Calculated properties

r2SCAN run on intermetallic YZrIr in Pnma finished: N(EF) = 0.85 per eV per atom
r2SCAN run on intermetallic Mg2Ag3Ga in P2/m finished: unscreened Drude plasma frequency ħω_p = 7.01 eV, minimum unscreened plasma energy over polarizations = 6.57 eV, first (lowest) plasmon energy = 9.34 eV, −ε1/ε2 at 633 nm = 0.66, absorptance averaged over the solar spectrum in the opaque limit = 24 %, visible light transmittance of a 10 nm film = 19 %
r2SCAN run on intermetallic La5PtAg2 in Pbam finished: average QTAIM charge of La = 1.10 e, average QTAIM charge of Pt = -2.33 e, average QTAIM charge of Ag = -1.59 e
r2SCAN run on scandium palladium silicide (Sc6PdSi2) in P-62m finished: reflectance (λ = 450 nm) = 44 %, reflectance (λ = 550 nm) = 44 %, reflectance (λ = 633 nm) = 41 %, reflectance (λ = 650 nm) = 42 %